Computed values

Cr3 Li3 Mg2 O8 (#22); r2SCAN+U; density 4.18 g/cm³; energy above competing phases 9 meV/atom
Na2(ClO4)F (Pnma); DFT (r2SCAN); volume 14.3 Å³/atom
GdNiBi (F-43m); DFT (r2SCAN); volume 22.8 Å³/atom
Bi3 C4 Cl5 O8 (#1); r2SCAN+D4; density 4.64 g/cm³; energy above competing phases 91 meV/atom
Br3 Co1 Cs1 (#194); a test of r2SCAN+U+rVV10's magnetic order (no splitting calculated); mean altermagnetic splitting in HSE06 0.000 eV
TiCrBN (Cmcm); DFT (r2SCAN); volume 8.8 Å³/atom
Cu2MgS2 (P42/nmc); HSEsol; calculated least direct gap 1.61 eV; density 4.15 g/cm³; energy above competing phases 65 meV/atom
PdIn (Pm-3m); DFT (r2SCAN); volume 17.4 Å³/atom
C1 Si2 Th1 Ti2 (#51); DFT (r2SCAN); formation energy -0.78 eV/atom
Be1 Fe2 O4 (#227); DFT (r2SCAN); calculated band gap 0.52 eV
As1 Ca1 La1 Te1 (#11); DFT-PBE; formation energy -1.56 eV/atom
tetragonal Rb2TeI6 (#128); hybrid DFT (HSE06); calculated least direct gap 2.32 eV
FeCuBe4 (F-43m); DFT (r2SCAN); largest atomic moment 2.53 μB; magnetisation 0.00 T; size of the spin polarisation at Fermi level 0.0 %; lead of parallel spins over the best other order -47 meV per magnetic atom
F4 Rb1 Sc1 (#11); r2SCAN+rVV10; volume 17.2 Å³/atom
LaAu2ZnGe (I4mm); DFT (r2SCAN); net magnetic moment 0.00 μB/atom
Ni2 Sc2 Si3 Ti1 (#63); DFT-PBE; density 4.65 g/cm³; energy above competing phases 33 meV/atom; cohesive energy 5.42 eV/atom; states at Fermi level 0.68 per eV per atom
Ge1 Ni2 Sc2 Te1 (#160); DFT (r2SCAN); density 6.38 g/cm³; cohesive energy 4.83 eV/atom
Li4 Mn2 P3 (#44); DFT (r2SCAN) (remark: the magnetic order is undecided); net magnetic moment 0.00 μB/atom
Ca1 Cd1 Mg3 Te5 (#1); HSEsol; volume 35.1 Å³/atom
Bi1 Cu1 S2 (#164); hybrid DFT (HSE06); calculated band gap 0.99 eV; vs lab value: Bi1 Cu1 S2 (Pnma): band gap 1.65 eV (approximate value)
As2 Na1 Ni1 Rb1 (#63); DFT (r2SCAN); density 4.36 g/cm³; energy above competing phases -19 meV/atom; cohesive energy 2.96 eV/atom
quartz-type GaAsO4; hybrid DFT (HSE06); formation energy -1.58 eV/atom; vs lab value: formation enthalpy -240.6 kcal/mol (298 K)
F12 Pd3 V2 (#148); r2SCAN+U; calculated band gap 0.47 eV
H2 Mn1 O5 P2 (#5); r2SCAN+U; formation energy -1.81 eV/atom